TiN(111), with a full layer of O in the places of the next N, and H on one O in three, N atom (in F2N; bonded to 2 F, and to Ti of the surface) of reacted NF3 (split into F2N (on Ti) and F (on Ti)), coverage 1.08 per nm²; r²SCAN+rVV10 (remark: an idealized termination; other products may be lower); min. N-F bond distance 1.41 Å; longest N–F bond 1.49 Å; adsorbate–substrate bond distance d(N–Ti) 2.12 Å; vertical distance above the highest heavy atom of the adsorbate-free surface 2.7 Å
adsorbate-free Cu(111), N atom (bonded to 2 F, and to 2 Cu of the surface) of intact adsorbed NF2, surface coverage 1.14 nm⁻²; r²SCAN+rVV10; min. N-F bond distance 1.41 Å; longest N–F bond 1.46 Å; adsorbate–substrate bond distance d(N–Cu) 1.95 Å; vertical distance above the highest heavy atom of the adsorbate-free surface 1.5 Å
bare C54-phase TiSi2(001), N atom (bonded to 3 F, and to Ti of the surface) of intact adsorbed NF3, surface coverage 0.64 nm⁻²; r²SCAN+rVV10 (remark: the thin slab distorts; the surface is metastable, as it has a lower form; at best metastable, as a reacted form is lower); min. N-F bond distance 1.37 Å; longest N–F bond 1.40 Å; adsorbate–substrate bond distance d(N–Ti) 2.37 Å; vertical distance above the highest heavy atom of the adsorbate-free surface 2.4 Å